Computed values

| Formula | Space group | Functional | Remark | E_form [eV/atom] |
|---|---|---|---|---|
| monoclinic Sr₂MgB₂O₆ | C2/m, monoclinic | r²SCAN+rVV10 | doubtful: it includes the strain energy of another functional's geometry | -3.13 |